DFT results

## Al(N(CH3)2)2(EtCp) adsorbed on Al/Ir-terminated IrAl(110)
rev-vdW-DF2 results
d_min(Al–Ir), adsorbate Al to surface Ir: 2.49 angstrom
nearest-neighbor distance from adsorbate Al to surface Al: 2.65 angstrom
d_min(C–Ir), adsorbate C to surface Ir: 2.18 angstrom
d_min(C–Al), adsorbate C to surface Al: 2.27 angstrom
d_min(N–Ir), adsorbate N to surface Ir: 2.27 angstrom
longest carbon-carbon bond length in the adsorbate: 1.53 angstrom

## adsorbed AlCl on Ir(111)
rev-vdW-DF2 results
d_min(Al–Ir), adsorbate Al to surface Ir: 2.49 angstrom
r(Al–Cl) within the adsorbate: 2.09 angstrom